Computed values

According to r2SCAN+rVV10, the reaction O-H* + ZnEt2 → O-ZnEt* + C2H6 (first ligand exchange) on bixbyite Y₂O₃(111) with a bridging hydroxyl coverage of 3.1 OH/nm² (1.94 nm² simulation cell) has a transition-state Bader charge of the reacting H atom of 0.40 e, a transition-state Bader charge of the reacting Zn atom of 0.96 e and a transition-state Bader charge of the reacting C atom of -0.36 e.
According to r2SCAN+rVV10, the reaction N-H* + ZrCp(NMe2)3 → N-Zr(C5H5)(NMe2)2* + HNMe2 (first ligand exchange) on (101)-oriented alpha-cristobalite SiO₂ with a surface concentration of 4.9 NH₂/nm2 (computational cell spanning 1.63 nm^2) (remark: the surface is metastable, as it has a lower form; charges from the smooth valence density) has a transition-state Bader charge of the reacting hydrogen atom of 0.49 e and a transition-state Bader charge of the reacting zirconium atom of 2.32 e.